Computed values

Within TASK, an O vacancy with added N near the interface of monoclinic HfO2(001) on amorphous SiO2 (within monoclinic HfO2, 5.9 Å away from interface no. 1) (remark: one site in one model; the same calculation in HSE06 missed its lab check) is found to have an E(+3/+2) − Ev, m-HfO2 of 0.87 eV, an E(+2/+1) − Ev, m-HfO2 of 0.98 eV and an E(+1/-1) − Ev, m-HfO2 of 1.36 eV.
A Mg interstitial defect (Mg_{i}) in C [Fd-3m] (1×10²⁰ cm⁻³ of defects in the -2 charge state, neglecting phonon-carrier scattering) was studied in PBEsol (partly with r²SCAN force constants) + T-matrix and Boltzmann transport (remark: the same calculation in r2SCAN missed its lab check on dopants that give free carriers; from a small supercell, whose images affect the defect strongly), where its average rate of phonon scattering by defects at 4 THz from bond-stiffness changes alone equals 1.7 ns⁻¹, its average rate of phonon scattering by defects at 6 THz from bond-stiffness changes alone equals 10 ns⁻¹, its average rate of phonon scattering by defects at 8 THz from bond-stiffness changes alone equals 45 ns⁻¹, its average rate of phonon scattering by defects at 12 THz from bond-stiffness changes alone equals 270 ns⁻¹, its average rate of phonon scattering by defects at 16 THz from bond-stiffness changes alone equals 270 ns⁻¹ and its average rate of phonon scattering by defects at 24 THz from bond-stiffness changes alone equals 200 ns⁻¹.
The reaction H(surface) + 1/2 Cl2(g) → Cl(surface) + 1/2 H2(g) on Ge(110) with one H on every top Ge atom after H→Cl exchange of 2.2 per nm² (1.36 nm² surface cell) was studied in rev-vdW-DF2//r²SCAN+rVV10 (remark: r2SCAN+rVV10 missed its lab check on metals), where its avg. reaction energy, zero to current coverage equals -1.61 eV.
Interstitial Ta in MoC [P-6m2] was studied in PBEsol on r²SCAN geometries (remark: not checked against measurements; it pushes an atom of Mo off its site), where its heat of solution of Ta from bulk tantalum equals 8.29 eV.